Computed values

With HSE06, we obtain for a (110) slab of Au1 La3 S6 (P-1) (t_film = 3.6 Å) a theoretical Eg of 1.86 eV.
Calculations on K_Sr in Ag1 Si1 Sr1 (P63/mmc) (on 1 of 8 sublattice sites) with PBEsol yield a mean density of states in a window of roughly ±0.4 eV centred on EF of 0.720 states/eV per atom.
With PBEsol, we obtain for neutral N_i in Hf5 N6 Y1 (C2/m) (36-atom host supercell, chemical potentials taken from the elemental phases) (remark: doubtful) a formation energy E_f of 2.60 eV.
Calculations on Cr_V in Ca1 O6 V2 (C2/m) (doped with 25% chromium) with PBEsol yield a theoretical maximum gap around the Fermi energy of 1.722 eV and a theoretical HOMO-LUMO gap of 0.614 eV.
With PBEsol, we obtain for ordered InP0.25As0.75 (R-3m) a volume of 22.0 Å3/atom.
With optB88-vdW, we obtain for neutral v_Pt in Pd1 Pt2 (I4/mmm) (27-atom supercell) a mean density of states in a window of roughly ±0.4 eV centred on EF of 1.525 states/eV per atom.
With HSE06, we obtain for a (11-20) slab of Al1 Co1 Cu6 (R-3m) (t_film = 4.0 Å) (remark: doubtful: it includes the strain energy of another functional's geometry) a surface energy γ of 1.40 J/m2.
Calculations on Ca2 La1 O6 Sb1 (P21/c) with HSE06 yield a formation energy per atom of -2.67 eV/atom.
Calculations on Ge1 Ta1 W1 (P-62m) with PET-OMat-S (machine-learned potential) yield a B0 of 222 GPa.
Calculations on In1 Zr2 (Cmcm) with MACE-MPA-0 (machine-learned potential) yield an elastic stiffness coefficient c44 of 47.47 GPa, a VRH Poisson's ratio of 0.290, a polycrystalline longitudinal elastic wave velocity vl of 4.681 km s⁻¹, a vt (polycrystal) of 2.545 km s⁻¹ and a θD from elastic constants of 300.0 K.
Calculations on Ag5 La4 Pd2 (P2/m) with MACE-MPA-0 (machine-learned potential) yield a B0 of 53 GPa.
Calculations on In3Al2P4As (Imm2) with AM05 (remark: doubtful: it includes the strain energy of another functional's geometry) yield a formation energy per atom of -0.31 eV/atom.
With AM05, we obtain for a neutral Ti vacancy (15-fold site) in Ti3AlO (Cmcm) (30-atom cell, from the pure elements) (remark: doubtful: it includes the strain energy of another functional's geometry) a formation energy E_f of 2.64 eV.
With r2SCAN, we obtain for Hf_Sc in Pt2 Sc1 Zn3 (P6/mmm) (on 1 of 6 sublattice sites) a mean density of states in a window of roughly ±0.4 eV centred on EF of 0.455 states/eV per atom.
With optPBE-vdW, we obtain for a (110) slab of As2 In1 K2 Li1 (Cmce) (t_film = 14.8 Å) a theoretical lowest direct bandgap of 0.702 eV.
Calculations on a neutral Hg-on-Te antisite (3-fold site) in Cd2HgTe3 (C2) (24-atom cell, from the pure elements) with LDA (remark: doubtful: it includes the strain energy of another functional's geometry) yield a formation energy E_f of 1.42 eV.
With PBEsol+D3(BJ), we obtain for a (11-20) slab of Ga1 Mg1 Zn1 (P-6m2) (t_film = 13.0 Å) a workfunction of 4.26 eV.
Calculations on a (11-20) slab of C2 Ga1 Ge1 Ta4 (P-6m2) (t_film = 4.7 Å) with PBEsol (remark: doubtful: the k-mesh, or the interpolation on it, may be too coarse) yield a workfunction of 4.08 eV.
Calculations on a (11-20) slab of Ag1 Al2 Au2 Sr1 (P-3m1) (t_film = 8.8 Å) with HSE06 yield a workfunction of 3.92 eV.
Calculations on a (100)-oriented film of Au1 Br3 K1 (film thickness ~11 Å, plane indexed on the ordered lattice) with BLYP+D3(BJ) yield a valence band maximum below the vacuum level of 5.25 eV.
With HSE06, we obtain for Fe_Al in chalcopyrite AgAlS2 (doped with 10% iron) an a of 5.737 Å, a lattice parameter c of 10.42 Å, a doped-site bond distance d_avg, averaged over the 4 nearest neighbours of 2.286 Å and a volumetric strain based on volume per atom of 0.144 %.
Calculations on the (010) surface of Zr3TiVN5 (Imm2) (8.9 Å film) with r2SCAN (remark: not the ground state; doubtful) yield an electron spin polarization in an energy window around EF of -4.53 %.
Calculations on Nb_Ti in Ru1 Si1 Ti1 (Pnma) (on 1 of 8 sublattice sites) with r2SCAN yield a mean density of states in a window of roughly ±0.4 eV centred on EF of 0.493 states/eV per atom.
With AM05, we obtain for a (10-10) slab of Ag5 Se1 (P-62m) (t_film = 4.4 Å) (remark: doubtful: it includes the strain energy of another functional's geometry) a surface energy γ of 1.19 J/m2.
Calculations on Ag1 Al2 Cu2 (P4/mbm) with r2SCAN yield a volume of 14.1 Å3/atom.
With HSE06, we obtain for neutral v_Zn (site 3 of 4) in Cd1 Se2 Te1 Zn2 (Cm) (36-atom host supercell, chemical potentials taken from the elemental phases) (remark: doubtful: it includes the strain energy of another functional's geometry) a formation energy E_f of 4.02 eV.
With MACE-MPA-0 (machine-learned potential), we obtain for Ba3 Bi8 O20 Sr5 (Pm) a formation energy per atom of -2.11 eV/atom.
Calculations on a 2D slab of Br6 Cu2 Mo1 (R-3) (2 ML) with TM yield a mean density of states in a window of roughly ±0.2 eV centred on EF of 0.586 states/eV per atom, an electron spin polarization in an energy window around EF of 97.44 % and a largest local magnetic moment (spin contribution) of 1.962 Bohr magnetons.
With PBEsol, we obtain for a sheet of Ge4SeSTe2 (remark: doubtful) an electron affinity χ of 3.63 eV.
With PBEsol, we obtain for Cu1 Ga2 V1 (P4/mmm) a mean density of states in a window of roughly ±0.4 eV centred on EF of 0.436 states/eV per atom.
With r2SCAN, we obtain for S_N (next to 2 Al and 2 Ga) in Al1 Ga2 N4 Y1 (Pmm2) (doped with 25% sulfur) an a of 3.467 Å, a unit cell dimension b of 6.902 Å, a lattice parameter c of 5.008 Å, a doped-site bond distance d_avg, averaged over the 4 nearest neighbours of 2.470 Å and a volumetric strain based on volume per atom of 19.57 %.
Calculations on a (11-20) slab of Ba1 Ge1 Pd2 (P63/mmc) (t_film = 8.8 Å) with BLYP (remark: doubtful: it includes the strain energy of another functional's geometry) yield a surface energy γ of 0.55 J/m2.